amorphous InGaZnO4 with 6.9 OH/nm², reaction O-H* + O-Hf(NMe2)3* → (O)2Hf(NMe2)2* + HNMe2 (later ligand exchange; following O-H* + Hf(NMe2)4 → O-Hf(NMe2)3* + HNMe2; the grafted Hf is bonded to one O and one OH of the surface), 1.16 nm² supercell / r2SCAN+rVV10 (remark: this method missed its lab check on barriers; a lower path may exist; may be largely strain; one patch of a glass that a learned potential made) / ΔE‡ (from an intermediate): 0.21 eV
elementary step MoBr3* + * → MoBr2* + Br* on tetragonal MoSi2(112) with Si termination / rev-vdW-DF2 / stretched Mo-Br bond length in the TS geometry (bond breaking): 2.92 angstrom / magnitude of the TS imaginary frequency with the slab atoms held fixed: 29 cm^-1 / Q_ads^TS (Bader, net): -1.16 e / zero-point energy correction to the forward activation energy: -0.01 eV
amorphous In-Zn oxide (In:Zn = 1:3), Zn atom (with a share of the trapped electrons; neighbours O at 1.95, 1.97 and 2.10 Å; nearest metal Zn at 2.37 Å; 2.16 Å from the defect) at interstitial H (charge -1; as a hydroxyl; nearest metals Zn at 2.0 Å, Zn at 2.2 Å, Zn at 2.6 Å, In at 2.6 Å and Zn at 2.7 Å) / LAK on r2SCAN geometries (remark: such values missed their lab check; a learned potential made the glass; it may ionize in a larger cell; metals trap two of the electrons, and in HSE06 such forms are almost never as stable as charge +1; the sign means little, as η is near 1) / electric quadrupole interaction constant C_Q(⁶⁷Zn): 14.7 MHz / asymmetry parameter of the nuclear quadrupole interaction: 1
first transition state in the aqueous cleavage of the Ti-N bond of Ti(OH)3-NHTi(OH)3 (a cluster model of the oxidised surface of a nitride of Ti) by F⁻, 3 further explicit waters, etchant at 1 mol/L, a path on which the metal first binds the new group; at this point: Ti-F forms / ωB97M-V/SMD//B3LYP-D4 / Wiberg bond index of the Ti–N bond to the leaving group: 0.46 / central Ti atomic charge (IAO): 1.38 e / IAO partial charge of the leaving nitrogen atom: -0.95 e / WBI of the forming Ti–F bond: 0.16
gas-phase ion-pair dissociation e⁻ + SiFClBr2 → SiClBr2⁺ + F⁻ + e⁻ / PBE0-D3(BJ)//ωB97X-D3(BJ) (remark: not checked against measurements) / thermochemical threshold Eth(0 K): 10.73 eV
Cl at an interstitial site in amorphous In-Ga oxide (In:Ga = 1:1 at. ratio), position occupied in the -1 charge state by chloride, with bond distances of 2.24 Å (Ga–Cl) and 2.49 Å (In–Cl), εF at the CBM, Cl chemical potential taken from ½Cl2 / HSE06 (remark: a learned potential made the glass; not checked against measurements; one site in one model) / E_form, charge state -1: -0.33 eV
CCHCHCCHCO(ads) on Rh(211) / optB88-vdW//rev-vdW-DF2 (remark: the same calculation in rev-vdW-DF2 missed its lab check) / energy of formation from CH4(g), H2O(g) and H2(g): 5.89 eV
Ge dangling-bond defect (three Si nearest neighbors) near the interface of SiO2 with (001)-oriented relaxed Si0.75Ge0.25, in the Si0.75Ge0.25, 0.6 Å away from interface 2 / HSE06 (remark: one site in one model; shallow levels aren't counted) / stable charge state q at EF = EV (Si0.75Ge0.25): 0.00 e / charge state with the lowest formation energy for EF at the CBM of Si0.75Ge0.25: -1 e
oxygen interstitial (O_i) in a-In-Ga-Zn-O with In:Ga:Zn = 2:1:3, charge state -1, O–Ga bond length 1.94 Å, O–Zn bond lengths 1.94 and 1.96 Å / r2SCAN (remark: a learned potential made the glass) / Bader charge of that O: -1.00 e
gaseous MoCl3Br2⁺, singlet, cation of: dibromotrichloromolybdenum / ωB97X-D3(BJ) (remark: a ground state's spin is unsure) / center-to-ligand d_min(Mo–Cl): 2.203 angstrom / longest Mo–Cl distance from the central atom to a ligand: 2.216 angstrom / center-to-ligand d_min(Mo–Br): 2.276 angstrom / longest Mo–Br distance from the central atom to a ligand: 2.351 angstrom / bromine–molybdenum–bromine angle: 111 ° / θ_min(Br–Mo–Cl): 86 °
reaction Ni(CH2CHCH2)(Cp)* + H* → Ni(CH2CHCH2)* + CpH* on Ni/Si-terminated NiSi(010) (axes b < a < c) / harmonic transition-state theory on r2SCAN+rVV10//rev-vdW-DF2 (remark: the same calculation in rev-vdW-DF2 missed its lab check on barriers; the path may rise further; only an estimate, as no saddle converged) / log10 of the site-normalized forward rate constant in s⁻¹ at unit coverages, 200 °C: 2.7 / log10 of the site-normalized forward rate constant in s⁻¹ at unit coverages, 300 °C: 4.3 / log10 of the site-normalized forward rate constant in s⁻¹ at unit coverages, 400 °C: 5.5 / common logarithm of the rate constant of the back reaction in s⁻¹ per site, at 300 °C and unit coverages: -15.0
gas-phase reaction VHCl3 → VCl3 + H / PBE0-D3(BJ) / V-H bond length to the leaving ligand in the reactant: 1.588 angstrom / total Mayer-Wiberg bond order to the leaving ligand: 0.88 / relaxed force constant of the bond that breaks: 211 N/m / Bader charge of the leaving ligand in the reactant: -0.26 e / bond snapping energy (electronic, unrelaxed fragments): 183 kJ/mol
4H-SiC (space group P63mc), C on Si's site next to a vacancy of Si, 4H polytype, charge -1, spin 3/2, on the hexagonal site of Si and the quasi-cubic site of Si, about Cs symmetry, nucleus: C with 3 Si at 1.83 Å, 3.63 Å from the atom with the most spin / DD-PBE0 on HSE06 geometries / isotropic ¹³C hyperfine coupling constant: 43.3 MHz / dipolar ¹³C hyperfine coupling constant T (A∥ = a_iso + 2T): 15.3 MHz / net unpaired spin inside the atomic Voronoi polyhedron: 0.528 electrons
rutile-type TiO2 with 1 substitutional Sr on the Ti sublattice and 1 vacancy on the O sublattice per 8-formula-unit cell, clamped single-domain crystal at 0 K, lowest-energy atomic arrangement found, optimized at zero stress, space group Cm, referred to ideal rutile axes a ≤ b / r2SCAN+rVV10 with PBEsol's Born charges and ε∞ (remark: this method missed its lab check; a very soft mode makes the permittivity uncertain along one axis; undoped rutile TiO2 comes out much too soft) / mean static dielectric constant ε0: 28.2 / static k-value in the a direction: 27.8 / static permittivity εb: 27.8 / c-axis static dielectric constant: 28.9
reaction Ru(acac)3* → Ru(CH3C(O)CHC(CH2)O)(acac)2* + H* on Ru(0001) precovered with 1.3 acac per nm², 1.59 nm² cell, acac: acetylacetonate / harmonic transition-state theory on r2SCAN+rVV10//rev-vdW-DF2 (remark: the same calculation in rev-vdW-DF2 missed its lab check on clean surfaces' barriers; any barrier to entering the layer is left out; may be too fast, as any rise to the separated fragments isn't counted) / log10 of the reactive sticking probability at 300 °C, assuming no blocking by the layer: 0.0
non-crystalline SiO2 of normal mass density from a bond-switching simulation, one NH3 molecule, one cell's bottleneck, 8 Si/8 O ring, center 1.9 Å from nearest undisplaced glass atom, min. contact N–Si 2.04 Å / r2SCAN+rVV10 (remark: not checked against measurements; the glass is a bond-switching model) / permeation energy barrier ΔE_perm (top of the easiest pathway through the glass, with the free gas as zero): 0.45 eV / percolation barrier for diffusion through the glass, measured from the deepest site: 1.40 eV / ΔE_ZPE for the barrier to permeation: 0.14 eV